Nb₂NiSi₂ in Immm by PBEsol → mean atomic volume 14.0 Å3/atom
Ga₂AlNAs₂ in I4̄m2, under 2.5 GPa by SOGGA11 → mean atomic volume 17.9 Å3/atom